DFT results

crystal; space group; system; method; remark; result
Zr2Mg; I4/mmm, No. 139; lattice parameters set to Zr2Cd values; HSE06; -; lowest Γ-point phonon frequency excluding acoustic modes (imaginary reported as negative) 154.9 1/cm
CuGeNO; Pmmn, No. 59; -; r2SCAN; -; lowest Γ-point phonon frequency excluding acoustic modes (imaginary reported as negative) 56.79 1/cm
Cs4BeSb2; R-3m; -; MACE-MPA-0 (machine-learned potential); -; lowest Γ-point phonon frequency excluding acoustic modes (imaginary reported as negative) 26.89 1/cm
Rb2CdF2I2; I4/mmm; -; SevenNet-0 (machine-learned potential); -; lowest Γ-point phonon frequency excluding acoustic modes (imaginary reported as negative) 35.14 1/cm
WC-type MoP; -; +1% (11-20) biaxial strain; r2SCAN; -; "lowest Γ-point phonon frequency excluding acoustic modes (imaginary reported as negative) 387.1 1/cm; λ_e-ph 0.289; electronic mean free path at T = 300 K 10.16 nm"
InGaAlBAs4; I-4, No. 82; -; PET-OMAD-S (machine-learned potential); -; lowest Γ-point phonon frequency excluding acoustic modes (imaginary reported as negative) 75.90 1/cm
CdHgSe2; Pmn21, No. 31; -; PBEsol; -; "lowest Γ-point phonon frequency excluding acoustic modes (imaginary reported as negative) 21.78 1/cm; κ_l,avg (300 K) 1.380 W m-1 K-1; isotopically pure lattice thermal conductivity κ_pure at 300 K, averaged over x, y and z 1.386 W m-1 K-1"
Au2GeS3; Cmc21, No. 36; -; PBEsol; -; lowest Γ-point phonon frequency excluding acoustic modes (imaginary reported as negative) 29.96 1/cm
MgHg3S2Te2; R3m; -; PBEsol; -; lowest Γ-point phonon frequency excluding acoustic modes (imaginary reported as negative) 17.31 1/cm
Mg3Ni2Cu; Cmmm, No. 65; -; r2SCAN; -; lowest Γ-point phonon frequency excluding acoustic modes (imaginary reported as negative) 44.16 1/cm
Mg2STe; P3m1; -; PET-OMat-S (machine-learned potential); -; lowest Γ-point phonon frequency excluding acoustic modes (imaginary reported as negative) 31.16 1/cm
V2IrC; R3m, No. 160; +0.5% [11-20] uniaxial strain; PET-OMat-S (machine-learned potential); -; lowest Γ-point phonon frequency excluding acoustic modes (imaginary reported as negative) 120.5 1/cm
ClF; P21/c; at 3 GPa; r2SCAN+D3(BJ); -; lowest Γ-point phonon frequency excluding acoustic modes (imaginary reported as negative) 78.97 1/cm
WZnAl2; I-4m2; -; r2SCAN; -; lowest Γ-point phonon frequency excluding acoustic modes (imaginary reported as negative) 137.6 1/cm
Cr3N2; R-3m, No. 166; -0.8% [1-100] uniaxial strain; r2SCAN; -; lowest Γ-point phonon frequency excluding acoustic modes (imaginary reported as negative) 161.1 1/cm
Ru; -; -1% [1-100] uniaxial strain; r2SCAN; doubtful: the k-mesh, or the interpolation on it, may be too coarse; lowest Γ-point phonon frequency excluding acoustic modes (imaginary reported as negative) 195.8 1/cm
Y2ZnIn; Amm2, No. 38; -; HSE06; -; lowest Γ-point phonon frequency excluding acoustic modes (imaginary reported as negative) 95.00 1/cm
Sc4Nb4Sn3Ge; I4mm, No. 107; -; r2SCAN; -; lowest Γ-point phonon frequency excluding acoustic modes (imaginary reported as negative) 83.27 1/cm
Ta4Rh; I4/m, No. 87; -; r2SCAN; -; lowest Γ-point phonon frequency excluding acoustic modes (imaginary reported as negative) 124.9 1/cm
Hf2NbRh6Zn3; Immm, No. 71; -0.75% [010] uniaxial strain; r2SCAN; -; lowest Γ-point phonon frequency excluding acoustic modes (imaginary reported as negative) 77.69 1/cm
Ag2CdVTe4; I-42m, No. 121; -1% [001] uniaxial strain; r2SCAN; -; lowest Γ-point phonon frequency excluding acoustic modes (imaginary reported as negative) 32.33 1/cm
CaAuInGa; C2/m; at 1.5 GPa; PBEsol; -; lowest Γ-point phonon frequency excluding acoustic modes (imaginary reported as negative) 65.88 1/cm
SrZn2Bi2; P-3m1, No. 164; -; LDA; -; lowest Γ-point phonon frequency excluding acoustic modes (imaginary reported as negative) 25.00 1/cm
W3Te5Se; Cm, No. 8; lattice parameters set to W3Te5S values; rVV10; -; lowest Γ-point phonon frequency excluding acoustic modes (imaginary reported as negative) 27.68 1/cm
Cd3Sn; Pm-3m, No. 221; -; HSE06; -; lowest Γ-point phonon frequency excluding acoustic modes (imaginary reported as negative) 42.54 1/cm
MgCuIn; F-43m, No. 216; -; r2SCAN; -; "lowest Γ-point phonon frequency excluding acoustic modes (imaginary reported as negative) 152.9 1/cm; λ_e-ph 0.312; electronic mean free path at T = 300 K 18.82 nm"
TiRhAu; C2/c, No. 15; lattice parameters set to TiRhCu values; PBEsol; -; lowest Γ-point phonon frequency excluding acoustic modes (imaginary reported as negative) 91.69 1/cm
Cd3Zn2Se2Te3; R3m; -; PBEsol; -; "lowest Γ-point phonon frequency excluding acoustic modes (imaginary reported as negative) 21.87 1/cm; κ_l,avg (300 K) 2.678 W m-1 K-1; phonon thermal conductivity κ_ph in the plane normal to c at 300 K 2.786 W m-1 K-1; isotopically pure lattice thermal conductivity κ_pure at 300 K, averaged over x, y and z 2.713 W m-1 K-1"
Mg4SeTe3; R3m, No. 160; (0001) in-plane biaxial strain of -2.4%, no out-of-plane cell relaxation; PBEsol; -; "lowest Γ-point phonon frequency excluding acoustic modes (imaginary reported as negative) 23.85 1/cm; mean electronic dielectric constant ε_∞ 5.493; directionally averaged long-wavelength refractive index 2.344; n_e − n_o 0.003"
TiCuZnSn; Pmmm, No. 47; -; PET-OMAD-S (machine-learned potential); -; lowest Γ-point phonon frequency excluding acoustic modes (imaginary reported as negative) 79.23 1/cm
In4P3Bi; P-43m, No. 215; lattice parameters set to In4As3Bi values; r2SCAN; -; lowest Γ-point phonon frequency excluding acoustic modes (imaginary reported as negative) 52.27 1/cm
CoNi3Cu2Sn2; Fmmm, No. 69; -; SevenNet-0 (machine-learned potential); -; lowest Γ-point phonon frequency excluding acoustic modes (imaginary reported as negative) 36.92 1/cm